First-principles data

Q: What does DFT-LDA give for Tl2AsBi in I-42d?
A: The DOS within ~0.2 eV of EF is 0.189 states/eV per atom.

Task: estimate the GGA-PBEsol result for intermetallic La2Co in R-3m.
Answer: DOS within ~0.2 eV of EF 0.996 states/eV per atom and mean Fermi speed 3.834 10⁵ m/s

Q: What does rev-vdW-DF2 give for 1T-ZrTe2 in P-3m1 (+0.8% uniaxial strain along [1-100])?
A: The DOS within ~0.2 eV of EF is 0.331 states/eV per atom, the mean Fermi speed is 4.636 10⁵ m/s, the total energy per atom referenced to zero strain is 0.329 meV/atom and the uniaxial normal stress (compression negative) is 0.516 GPa.

Q: What does HSE give for Ag2Te2S in C2/m (+3% [010] uniaxial strain)?
A: The DOS within ~0.2 eV of EF is 0.388 states/eV per atom.

Task: estimate the GGA-PBEsol result for CoNiV2Sb4 (cobalt nickel vanadium antimonide) in P-3m1 (-0.75% (0001) biaxial strain).
Answer: DOS within ~0.2 eV of EF 0.742 states/eV per atom, total energy per atom referenced to zero strain 0.876 meV/atom and ⟨σ∥⟩ (tension positive) -1.096 GPa

Q: What does revTPSS give for Ni4In3Sn2Sb (nickel indium tin antimonide) in P3m1?
A: The DOS within ~0.2 eV of EF is 0.383 states/eV per atom.

Q: What does r2SCAN+SOC give for intermetallic Ba4Pt2AuZn in P-6m2 ((11-20) plane strained biaxially by +2.4%, remaining dimensions unchanged)?
A: The DOS within ~0.2 eV of EF is 0.697 states/eV per atom.

Q: What does HSE give for Nb2N in P42/mnm?
A: The DOS within ~0.2 eV of EF is 0.549 states/eV per atom.

Task: estimate the LDA (VWN)+SOC result for intermetallic ZrMo3 in Fm-3m.
Answer: DOS within ~0.2 eV of EF 0.798 states/eV per atom and mean Fermi speed 6.100 10⁵ m/s

Task: estimate the PBEsol+SOC result for intermetallic AgCuCoSn in Pmmm (sheared by +1.5% between the [010] and [100] axes).
Answer: DOS within ~0.2 eV of EF 0.643 states/eV per atom, mean Fermi speed 3.629 10⁵ m/s, total energy per atom referenced to zero strain 0.931 meV/atom and τ 1.382 GPa

Q: What does r2SCAN-L give for intermetallic Hf3Pd2Al3 in P-62m (-2% [1-100] uniaxial strain)?
A: The DOS within ~0.2 eV of EF is 0.557 states/eV per atom, the total energy per atom referenced to zero strain is 1.780 meV/atom and the uniaxial normal stress (compression negative) is -1.768 GPa.

Q: What does r²SCAN give for ZrTa2C3 (zirconium tantalum carbide) in Immm?
A: The DOS within ~0.2 eV of EF is 0.276 states/eV per atom.

Task: estimate the GGA-PBEsol result for MnTiVO4 (manganese titanium vanadium oxide) in Cm.
Answer: DOS within ~0.2 eV of EF 0.378 states/eV per atom, spin polarization near the Fermi level -58.54 % and maximum spin magnetic moment on a single atom 4.146 μB

Task: estimate the HSE result for intermetallic CoPd2CuSn4 in P3m1.
Answer: DOS within ~0.2 eV of EF 0.419 states/eV per atom

Task: estimate the r2SCAN+rVV10 result for Ru2B3 (ruthenium boride) in P6_3/mmc.
Answer: DOS within ~0.2 eV of EF 0.189 states/eV per atom

Q: What does HSE give for B19 TiPd in Pmma (-1.2% [100] uniaxial strain)?
A: The DOS within ~0.2 eV of EF is 0.746 states/eV per atom, the mean Fermi speed is 3.889 10⁵ m/s, the total energy per atom referenced to zero strain is 1.218 meV/atom and the uniaxial normal stress (compression negative) is -2.133 GPa.

Task: estimate the DFT-LDA result for HfZrSTeSe2 in Pm ((100) plane strained biaxially by -2.25%, remaining dimensions unchanged).
Answer: DOS within ~0.2 eV of EF 0.166 states/eV per atom

Task: estimate the HSE result for intermetallic TaRh in P4/nmm.
Answer: DOS within ~0.2 eV of EF 0.571 states/eV per atom and mean Fermi speed 5.644 10⁵ m/s

Q: What does HSE give for TiCu5As (titanium copper arsenide) in P4/mmm (fixed TiNi5As cell)?
A: The DOS within ~0.2 eV of EF is 0.422 states/eV per atom.

Q: What does WC give for Hg8Ge (mercury germanide) in I4/mmm?
A: The DOS within ~0.2 eV of EF is 0.416 states/eV per atom.

Task: estimate the TPSS result for WC-type VC.
Answer: DOS within ~0.2 eV of EF 0.727 states/eV per atom, mean Fermi speed 2.734 10⁵ m/s, spin polarization near the Fermi level -17.92 % and maximum spin magnetic moment on a single atom 0.580 μB

Task: estimate the r²SCAN result for Ga5NP2As2 in R3m (fixed Al5NP2As2 cell).
Answer: DOS within ~0.2 eV of EF 0.049 states/eV per atom

Q: What does r²SCAN give for Rb2LiCdF6 (rubidium lithium cadmium fluoride) in Fm-3m (-1% (001) biaxial strain)?
A: The DOS within ~0.2 eV of EF is 0.725 states/eV per atom, the total energy per atom referenced to zero strain is 0.950 meV/atom and the ⟨σ∥⟩ (tension positive) is -0.802 GPa.

Q: What does r²SCAN give for CoSn4 in P4/nbm (+1% biaxial strain in the (001) plane, other dimensions held) (remark: doubtful)?
A: The DOS within ~0.2 eV of EF is 0.490 states/eV per atom and the total energy per atom referenced to zero strain is 2.670 meV/atom.